Calculated properties

At the DFT-r2SCAN level, amorphous indium gallium oxide (Ga/(In+Ga) = 0.38) (remark: a learned potential made the glass) shows an εs of 15.1.
At the DFT-r2SCAN level, a-Ge0.5S0.34Se0.16 (remark: a learned potential made the glass) shows an εs of 17.3.
At the r²SCAN+rVV10 level, amorphous N55Si45 at 2.714 g/cm³ (remark: a learned potential made the glass) shows a modulus of elasticity in tension of 225 GPa, an average bond distance of 1.785 Å, an E_form of -0.963 eV atom⁻¹ and a pressure P of -8.2 GPa.
According to r²SCAN with HSE06's shift, a-Si0.85Ge0.15Ox (remark: a learned potential made the glass) has a calculated Tauc-plot optical bandgap of 6.30 eV and a refractive index at a wavelength of 633 nm of 1.491.